Q: What does HSE06 + one-dimensional multiphonon theory give for V_N in GaN (gallium nitride) (net spin 1 μB at charge +2 and 0 μB at charge +1) (remark: one charge is never the lowest (negative U); from an extrapolated curve; other routes probably dominate; such values missed their lab check badly, and real capture can be far faster)?
A: The direct NMP electron capture cross section, 300 K, charge state +2 is 1.8e-22 cm², the direct NMP electron capture cross section, 150 K, charge state +2 is 2.1e-24 cm², the direct NMP electron capture cross section, 450 K, charge state +2 is 8.3e-21 cm², the direct multiphonon electron capture coefficient at 300 K for the defect in charge state +2 is 4.7e-15 cm³/s and the activation energy of the electron capture cross-section near 300 K, charge state +2 is 0.22 eV.

Q: What does r2SCAN+rVV10//rev-vdW-DF2 give for CCCH₂CH(O)CC* → CCCH₂CHO* + C2* on W(110) (remark: not checked against measurements)?
A: The reaction energy with each species adsorbed separately is -0.41 eV.

Task: estimate the HSE06 on r2SCAN geometries result for a Zn atom (neighbours O at 2.01, 2.02, 2.09 and 2.10 Å; H at 1.94 Å; nearest metal Ga at 2.89 Å; 1.94 Å from the defect) at interstitial H (charge 0; as H on metal; nearest metals Zn at 1.9 Å, In at 2.2 Å, Ga at 2.2 Å, Ga at 3.1 Å and Ga at 3.3 Å) in amorphous indium gallium zinc oxide with an atomic ratio of In:Ga:Zn = 1:3:2 (remark: a learned potential made the glass; the structure isn't a minimum in HSE06; the isotropic part lacks core polarization; this form is never the stable one in HSE06).
Answer: isotropic HFCC of ⁶⁷Zn -16.9 MHz, ⁶⁷Zn hyperfine principal value (smallest in magnitude) -9.5 MHz, zinc-67 principal hyperfine parameter A of intermediate magnitude -19.6 MHz and ⁶⁷Zn hyperfine coupling Azz (largest-magnitude principal value) -21.7 MHz

Task: estimate the harmonic transition-state theory on RPBE//rev-vdW-DF2 result for the reaction CH3CHC(O)CHC* + O* → CH2CHC(O)CHC* + OH* on Ru(0001).
Answer: 200 °C forward rate constant per site at unit coverages, log10(k/s⁻¹) 0.5, 300 °C forward rate constant per site at unit coverages, log10(k/s⁻¹) 2.7, 400 °C forward rate constant per site at unit coverages, log10(k/s⁻¹) 4.3 and common logarithm of the rate constant of the back reaction in s⁻¹ per site, at 300 °C and unit coverages 5.9

Q: What does rev-vdW-DF2 give for AlHI adsorbed on the Al-terminated (110) surface of γ-TiAl (remark: this method missed its lab check; some starts fell apart, so it may be short-lived)?
A: The formation energy relative to Al(s) and HI(g) is -2.03 eV.

Q: What does r2SCAN+rVV10//PBE0-D3(BJ) give for the gas-phase reaction AlH(N(CH3)2)2 → AlH2(N(CH3)2) + CH3NCH2 (remark: the same calculation in ωB97M-V missed its lab check)?
A: The reaction enthalpy at 298 K is 175.5 kJ/mol.

Q: What does transition-state theory on rev-vdW-DF2//r2SCAN+rVV10 (no better than guessing on published processes) give for the initial uptake of MoCl5 after the inhibitor bis(dimethylamino)dimethylsilane (100 Pa; a layer with a one-molecule gap in each cell wherever it stays) on bare Co(0001) versus amorphous SiO2 with 4.1 OH per nm² (precursor at 10 Pa) (remark: this method missed its lab check on sticking probabilities; first steps on ideal surfaces, not a film's selectivity; one patch of a glass that a learned potential made; the slab has a lower form; this approach missed its lab check on selectivity)?
A: The log10 of the uptake rate ratio of Co(0001) to SiO₂ at 250 °C is 6.9.

Task: estimate the scalar-relativistic r2SCAN result for an isolated pair of neutral Rb and Re atoms (lowest electronic state found, classical scattering by the repulsive part of the potential, Rb striking Re at rest, by laboratory energy) (remark: not checked against measurements).
Answer: −(1/N)(dE/dx)_n at E = 146 eV 318 eV Å², −(1/N)(dE/dx)_n at E = 438 eV 614 eV Å², −(1/N)(dE/dx)_n at E = 1459 eV 1160 eV Å² and −(1/N)(dE/dx)_n at E = 4377 eV 1920 eV Å²

Q: What does HSE06 ΔSCF on r2SCAN+rVV10 geometries give for a C atom (bonded to 3 H and Si; one of 3 alike) of intact adsorbed SiMe3Cl on fluorinated m-HfO₂(1̄11) slab with 18.3 F atoms per nm² of surface (coverage 0.76 per nm²) (remark: its lab check passed, but had no case like this; the surface is metastable, as it has a lower form; a bond of the surface opens)?
A: The C 1s core ionization energy (relative to the vacuum level of the surface with no adsorbate, calibrated using one experimental peak) is 291.05 eV.

Task: estimate the r2SCAN+rVV10 result for a tetragonal KNbO₃(001) film (space group P4mm) between two short-circuited SrO-terminated SrIrO₃(001) electrodes (17 cation planes thick, ending in NbO2, cubic perovskite SrIrO3 strained to fit the film, abrupt single-domain model, at the interface that the polarization points away from) (remark: not checked against measurements).
Answer: surface density of contacts between the film's Nb and the electrode's O 6.3 per nm², shortest distance from a film niobium atom to an electrode oxygen atom 2.00 Å, mean contact distance d(Nb_film–O_electrode) 2.00 Å, surface density of contacts between the film's O and the electrode's Sr 25.4 per nm², shortest distance from a film oxygen atom to an electrode strontium atom 2.83 Å and mean contact distance d(O_film–Sr_electrode) 2.83 Å

Task: estimate the transition-state theory on r2SCAN+rVV10 result for the reaction O-H* + RuO4 → O-RuO3(OH)* on native oxide of tungsten, modeled as amorphous WO₃ with 4.1 OH per nm² (1.46 nm² cell, gas at 10 Pa) (remark: this method missed its lab check on sticking probabilities; a lower path may exist; one patch of a glass that a learned potential made; the product can fall back, so it assumes a further step that takes 1 s; the product isn't quite the equation's; with estimated vibrations).
Answer: log10 of the net turnover frequency in s⁻¹ at 150 °C, neglecting competing reactions -15.8, log10 of the net turnover frequency in s⁻¹ at 250 °C, neglecting competing reactions -15.0, log10 of the net turnover frequency in s⁻¹ at 350 °C, neglecting competing reactions -14.5 and log10 of the net turnover frequency in s⁻¹ at 450 °C, neglecting competing reactions -14.0

Q: What does DFT-HSE06 give for Ni_S defect in a free-standing 2H-MoS₂ monolayer (remark: such sites, shapes and spins missed their lab check)?
A: The μ_spin, net, at charge +1 is 1 Bohr magnetons, the nearest-neighbour Ni–Mo distance in charge state +1 is 2.63 Å, the Bader (QTAIM) charge of the Ni atom, q = +1 is 0.26 e, the nearest-neighbour Ni–Mo distance in charge state 0 is 2.54 Å, the Bader (QTAIM) charge of the Ni atom, q = 0 is 0.15 e and the nearest-neighbour Ni–Mo distance in charge state -1 is 2.53 Å.

Task: estimate the ωB97M-V without VV10//ωB97X-D3(BJ) result for gaseous CF3CHF (name: 1,2,2,2-tetrafluoroethyl radical).
Answer: electric dipole moment 1.78 D

Q: What does HSE06 on r2SCAN geometries give for a Zn atom (neighbours O at 1.98, 2.04, 2.06, 2.10 and 2.14 Å; nearest metal Zn at 2.85 Å; 2.65 Å from the defect) at interstitial H (charge +1; as a hydroxyl; nearest metals In at 2.6 Å, In at 2.6 Å, Zn at 2.7 Å, Zn at 2.8 Å and Zn at 3.0 Å) in amorphous In-Zn oxide (In:Zn = 2:1) (remark: such values missed their lab check; a learned potential made the glass; includes a lasting rearrangement of the glass)?
A: The ⁶⁷Zn quadrupole coupling C_Q (eQV_zz/h) is -12.0 MHz and the quadrupolar asymmetry parameter ηQ is 0.24.

Task: estimate the r2SCAN with a full core hole result for an O atom (neighbours Zn at 1.90 Å (which has 4 O), In at 2.15 Å (5 O), In at 2.17 Å (6 O), In at 2.35 Å (6 O)) in amorphous indium gallium zinc oxide with an atomic ratio of In:Ga:Zn = 3:1:2 (defect-free, quenched sample 3, 1 eV broadening, energy scale calibrated to ZnO's measured peak) (remark: such values missed their lab check; a learned potential made the glass).
Answer: onset energy of the oxygen K-edge NEXAFS spectrum at the 0.25 Mb level 532.06 eV, spectral centroid Ec of the oxygen K-edge absorption in the range 528 to 548 eV 538.18 eV, O K-edge XAS peak position (1st of 2 peaks) 533.7 eV and photon energy of O K-edge absorption peak 2 of 2 537.7 eV

Q: What does r2SCAN+rVV10//rev-vdW-DF2 give for cyclo[CH₂CH₂CH₂CH₂CH₂CH₂CHCH]* → cyclo[CH₂CH₂CH₂CHCH₂CH₂CHCH]* + H* on Rh(211) (remark: the same calculation in rev-vdW-DF2 missed its lab check; the slab's lower magnetic state isn't used)?
A: The activation energy from the adsorbed reactant is 0.57 eV and the TS energy vs. gas-phase reactant is -1.87 eV.